Computed values

Compound	Case	Functional	Remark	QCC C_Q for Zn-67 [MHz]	η_Q
amorphous InGaZnO4	Zn atom (bonded to 5 O; 3.70 Å from the defect) at an O vacancy holding one H (charge +1; as H on metal; the missing O was bonded to 3 In and 1 Ga; nearest metals In at 2.1 Å, In at 2.2 Å, Ga at 2.3 Å, In at 2.3 Å and Ga at 3.3 Å)	r²SCAN	such values missed their lab check; a learned potential made the glass	-8.6	0.71